Simulation summary

compound, space group, case, method, remark, result
La2Ti2SiO9, "C2/m, monoclinic", (20-1) surface, r2SCAN, -, surface energy 1.23 J/m2
Sr0.5Ca0.5SnO3/SrZrO3 on NdScO3(001), -, -, a dielectric-dependent hybrid + SOC, -, hole barrier from the first layer into the second -0.188 eV; calculated first layer's gap 4.56 eV; calculated second layer's gap 5.88 eV
Cu(100)/CaSO4(010) interface, -, -, r²SCAN+rVV10, this method failed a lab check: work of separation, work of separation 0.404 J/m²
Y3Rh2Cd3, "P-62m, hexagonal", -, r2SCAN, -, net magnetic moment 0.00 μB/atom
NbFe4Au, "F-43m, cubic", -, r²SCAN+rVV10, -, net magnetic moment 1.42 μB/atom
SnS2/WSi2N4 bilayer, -, -, r²SCAN+rVV10, -, binding energy 16.2 meV/Å²; spacing 3.34 Å; interface dipole 0.100 eV
Al(100)/AgScO2(01-12) interface, -, -, r²SCAN+rVV10, -, shortest distance across 1.78 Å; interface dipole 1.16 eV
Zr5Si3/CdTe(001) contact, -, -, r2SCAN, -, interface energy 0.317 J/m²